Simulation summary

| compound | symmetry | case | functional | remark | substitution energy E_sub [eV] |
|---|---|---|---|---|---|
| Al₂InBP₄ | C2, #5 | silicon on the boron site, 1 of 6 replaced | hybrid DFT (HSE06) | - | -0.59 |
| permingeatite (Cu₃SbSe₄) | - | gallium on the antimony site, 1 of 4 replaced | PET-OMat-S (machine-learned potential) | - | -1.16 |
| PdCa₃Ba | I4mm, #107 | cobalt on the palladium site, 1 of 5 replaced | hybrid DFT (HSE06) | doubtful: it includes the strain energy of another functional's geometry | 3.21 |
| A15 Mo3Si | Pm-3n | Ni substituting for Si, 1 in 8 | DFT-PBEsol | - | 1.20 |
| ordered Sn₀.₆Ge₀.₄ | Cm, #8 | arsenic on the germanium site (next to 3 Ge and 1 Sn), 1 of 12 replaced | DFT-PBEsol | - | 0.25 |
| RhSn2 | Fm-3m | Al substituting for Sn, 1 in 16 | SevenNet-0 (machine-learned potential) | - | -0.45 |
| BiCuO₂ | Immm, #71 | phosphorus on the oxygen site, 1 of 16 replaced | r2SCAN+rVV10 | - | 4.11 |
| Rh₇Mg₄As₆ | Im-3m, #229 | zinc on the magnesium site, 1 of 8 replaced | MACE-MPA-0 (machine-learned potential) | - | 1.15 |
| delafossite copper indium oxide | R-3m, #166 | zinc on the indium site, 1 of 7 replaced | DFT (LDA) | doubtful: it includes the strain energy of another functional's geometry | 0.99 |
| M'-yttrium tantalate | - | niobium on the yttrium site, 1 of 4 replaced | PET-OMat-S (machine-learned potential) | - | 5.29 |
| Chevrel-phase Mo₃S₄ | - | antimony on the molybdenum site, 1 of 12 replaced | DFT-PBEsol | - | 3.66 |
| 2H-tantalum disulfide | P6₃/mmc, #194 | cadmium on the tantalum site, 1 of 8 replaced | SevenNet-l3i5 (machine-learned potential) | doubtful: it includes the strain energy of another functional's geometry | 3.52 |
| Sn3Pt2S10 | C2/m | Cl substituting for S (site 1 of 5), 1 in 30 | MACE-MPA-0+D3(BJ) (machine-learned potential) | - | -0.56 |
| MAX-phase GaTi₂N | - | niobium on the titanium site, 1 of 16 replaced | DFT-PBEsol | - | 0.94 |
| ordered In₀.₆Ga₀.₄As₀.₄Sb₀.₆ | R3m, #160 | germanium on the arsenic site (next to 4 In), 1 of 8 replaced | mBEEF | doubtful: it includes the strain energy of another functional's geometry | 1.15 |
| FeCa₂N₂ | C2/m, #12 | carbon on the nitrogen site (next to 2 Fe), 1 of 12 replaced | MACE-MPA-0 (machine-learned potential) | not the ground state | 1.82 |